PBEsol ΔSCF on r2SCAN geometries gives the Sn_Ge–F_i complex in diamond-cubic Ge (at the measured lattice, charge +1, atom: Ge with 1 F at 1.88 Å and 3 Ge at 2.42 to 2.43 Å, 1.9 Å from the defect) (remark: such values missed their lab check; one k-point can split like atoms by about 0.3 eV) a core-level Ge 2p binding-energy shift (relative to the perfect crystal) of 0.76 eV.
HSE06 ΔSCF predicts that a Ge atom (bonded to 1 Si at 2.40 Å and 2 Ge at 2.44 to 2.58 Å; 2.1 Å from the defect's centre; 6.4 Å into the Si0.5Ge0.5 from the interface) at a Si vacancy (charge 0; 4.9 Å into the Si0.5Ge0.5 from the interface) in a stack of fully strained Si0.5Ge0.5 epilayer on (001)-oriented silicon (remark: atoms' shifts narrowly missed their lab check; one small model of the interface) has a core-level Ge 2p binding-energy shift (relative to the mean line inside the Si0.5Ge0.5 without the defect) of -0.08 eV.
PBEsol ΔSCF on HSE06 geometries gives a Ge atom (bonded to 3 Ge at 2.48 to 2.54 Å; 4.7 Å from the defect's centre; 2.1 Å into the Ge from the interface) at interstitial H (charge -1; 5.0 Å into the Ge from the interface) in a stack of GeO2 on (001)-oriented Ge (remark: atoms' shifts narrowly missed their lab check; one small model of the interface) a core-level Ge 2p binding-energy shift (relative to the same atom without the defect) of -0.71 eV, an initial-state part of the Ge 2p shift (relative to the same atom without the defect) of -0.73 eV and a final-state (screening) part of the Ge 2p shift (relative to the same atom without the defect) of 0.02 eV.